## HgZnTe2 [Pmn2_1]
r2SCAN + SOC results
remark: The undoped crystal's own electrons and holes change the coefficient by 10 μV/K or more up to 10¹⁸ per cm³ at 600 K and up to 10¹⁹ at 900 K, and the second set's often at heavier doping and lower temperature too. Those values, of which some even have their sign reversed, hang on the gap, and on giving electrons and holes the same relaxation time. r2SCAN usually makes a gap too narrow. HSE06 gives these bands a gap of 0.69 eV
intrinsic carrier density at 300 K: 2.8e+15 cm^-3
intrinsic carrier density at 600 K: 2.2e+17 cm^-3
intrinsic carrier density at 900 K: 1.3e+18 cm^-3

## tetragonal WO3 [P4/ncc]
r2SCAN + SOC results
remark: The undoped crystal's own electrons and holes change the coefficient by 10 μV/K or more up to 10¹⁸ per cm³ at 900 K, and the second set's often at heavier doping and lower temperature too. Those values hang on the gap, and on giving electrons and holes the same relaxation time. r2SCAN usually makes a gap too narrow. HSE06 gives these bands a gap of 2.33 eV
intrinsic carrier density at 900 K: 5.2e+16 cm^-3

## RhAs2 [P2_1/c]
HSE06 + SOC results
intrinsic carrier density at 600 K: 1.7e+17 cm^-3
intrinsic carrier density at 900 K: 3.6e+18 cm^-3

## Ca3BN3 [P4/mmm]
r2SCAN + SOC results
remark: The undoped crystal's own electrons and holes change the coefficient by 10 μV/K or more up to 10¹⁸ per cm³ at 900 K, and the second set's often at heavier doping and lower temperature too. Those values hang on the gap, and on giving electrons and holes the same relaxation time. r2SCAN usually makes a gap too narrow. HSE06 gives these bands a gap of 1.32 eV
intrinsic carrier density at 600 K: 1.5e+16 cm^-3
intrinsic carrier density at 900 K: 4.7e+17 cm^-3

## Ag3PTe4 [Pmn2_1]
r2SCAN + SOC results
remark: The undoped crystal's own electrons and holes change the coefficient by 10 μV/K or more up to 10¹⁸ per cm³ at 300 K, up to 10¹⁹ at 600 K and up to 10²⁰ at 900 K, and the second set's often at heavier doping and lower temperature too. Those values hang on the gap, and on giving electrons and holes the same relaxation time. r2SCAN usually makes a gap too narrow. HSE06 gives these bands a gap of 0.52 eV
intrinsic carrier density at 300 K: 2.7e+17 cm^-3
intrinsic carrier density at 600 K: 5.8e+18 cm^-3
intrinsic carrier density at 900 K: 2.7e+19 cm^-3

## Ba4PdO6 [R-3c]
r2SCAN + SOC results
intrinsic carrier density at 900 K: 2.5e+16 cm^-3

## beta-BaZn2As2 [I4/mmm]
r2SCAN + SOC results
remark: The undoped crystal's own electrons and holes change the coefficient by 10 μV/K or more up to 10¹⁹ per cm³ at 300 K, up to 10²⁰ at 600 K and up to 10²⁰ at 900 K, and the second set's often at heavier doping and lower temperature too. Those values, of which some even have their sign reversed, hang on the overlap, and on giving electrons and holes the same relaxation time. r2SCAN can close a real gap. HSE06 gives these bands a gap of 0.27 eV
intrinsic carrier density at 300 K: 5.2e+18 cm^-3
intrinsic carrier density at 600 K: 1.5e+19 cm^-3
intrinsic carrier density at 900 K: 3.1e+19 cm^-3

## Cu2CdGeSeS3 [Cm]
HSE06 + SOC results
intrinsic carrier density at 900 K: 6.6e+15 cm^-3

## Lu3BC3 [Cmcm]
r2SCAN + SOC results
remark: The undoped crystal's own electrons and holes change the coefficient by 10 μV/K or more up to 10²¹ per cm³ at 300 K, up to 10²¹ at 600 K and up to 10²¹ at 900 K, and the second set's often at heavier doping and lower temperature too. Those values, of which some even have their sign reversed, hang on the overlap, and on giving electrons and holes the same relaxation time. r2SCAN can close a real gap. HSE06 gives these bands no gap
intrinsic carrier density at 300 K: 8.2e+20 cm^-3
intrinsic carrier density at 600 K: 8.5e+20 cm^-3
intrinsic carrier density at 900 K: 9.1e+20 cm^-3

## W2MoS6 [P3m1]
r2SCAN + SOC results
remark: The undoped crystal's own electrons and holes change the coefficient by 10 μV/K or more up to 10¹⁸ per cm³ at 900 K, and the second set's often at heavier doping and lower temperature too. Those values hang on the gap, and on giving electrons and holes the same relaxation time. r2SCAN usually makes a gap too narrow. HSE06 gives these bands a gap of 1.35 eV
intrinsic carrier density at 600 K: 5.5e+15 cm^-3
intrinsic carrier density at 900 K: 2.7e+17 cm^-3

## Mg2Rh5AlB2 [P4/mbm]
r2SCAN + SOC results
remark: The undoped crystal's own electrons and holes change the coefficient by 10 μV/K or more up to 10²¹ per cm³ at 300 K, up to 10²¹ at 600 K and up to 10²¹ at 900 K, and the second set's often at heavier doping and lower temperature too. Those values hang on the overlap, and on giving electrons and holes the same relaxation time. r2SCAN can close a real gap
intrinsic carrier density at 300 K: 6.5e+21 cm^-3
intrinsic carrier density at 600 K: 6.5e+21 cm^-3
intrinsic carrier density at 900 K: 6.5e+21 cm^-3

## Mg2Rh5BeB2 [P4/mbm]
r2SCAN + SOC results
remark: The undoped crystal's own electrons and holes change the coefficient by 10 μV/K or more up to 10²¹ per cm³ at 300 K, up to 10²¹ at 600 K and up to 10²¹ at 900 K, and the second set's often at heavier doping and lower temperature too. Those values hang on the overlap, and on giving electrons and holes the same relaxation time. r2SCAN can close a real gap
intrinsic carrier density at 300 K: 9.4e+21 cm^-3
intrinsic carrier density at 600 K: 9.4e+21 cm^-3
intrinsic carrier density at 900 K: 9.4e+21 cm^-3

## c-Zr3N4
r2SCAN + SOC results
remark: The undoped crystal's own electrons and holes change the coefficient by 10 μV/K or more up to 10¹⁸ per cm³ at 900 K, and the second set's often at heavier doping and lower temperature too. Those values hang on the gap, and on giving electrons and holes the same relaxation time. r2SCAN usually makes a gap too narrow. HSE06 gives these bands a gap of 1.53 eV
intrinsic carrier density at 600 K: 5.3e+15 cm^-3
intrinsic carrier density at 900 K: 2.5e+17 cm^-3

## HgCdTe2 [Pmn2_1]
r2SCAN + SOC results
remark: The undoped crystal's own electrons and holes change the coefficient by 10 μV/K or more up to 10¹⁸ per cm³ at 300 K, up to 10¹⁹ at 600 K and up to 10²⁰ at 900 K, and the second set's often at heavier doping and lower temperature too. Those values, of which some even have their sign reversed, hang on the gap, and on giving electrons and holes the same relaxation time. r2SCAN usually makes a gap too narrow. HSE06 gives these bands a gap of 0.45 eV
intrinsic carrier density at 300 K: 9.7e+16 cm^-3
intrinsic carrier density at 600 K: 1e+18 cm^-3
intrinsic carrier density at 900 K: 3.3e+18 cm^-3

## SrIn2 [P63/mmc]
r2SCAN + SOC results
remark: The undoped crystal's own electrons and holes change the coefficient by 10 μV/K or more up to 10²⁰ per cm³ at 300 K, up to 10²⁰ at 600 K and up to 10²⁰ at 900 K, and the second set's often at heavier doping and lower temperature too. Those values, of which some even have their sign reversed, hang on the overlap, and on giving electrons and holes the same relaxation time. r2SCAN can close a real gap. HSE06 gives these bands no gap
intrinsic carrier density at 300 K: 1.8e+20 cm^-3
intrinsic carrier density at 600 K: 2.2e+20 cm^-3
intrinsic carrier density at 900 K: 2.7e+20 cm^-3

## K5CuSb2 [R-3m]
r2SCAN + SOC results
remark: The undoped crystal's own electrons and holes change the coefficient by 10 μV/K or more up to 10¹⁸ per cm³ at 900 K, and the second set's often at heavier doping and lower temperature too. Those values hang on the gap, and on giving electrons and holes the same relaxation time. r2SCAN usually makes a gap too narrow. HSE06 gives these bands a gap of 1.34 eV
intrinsic carrier density at 900 K: 4.9e+16 cm^-3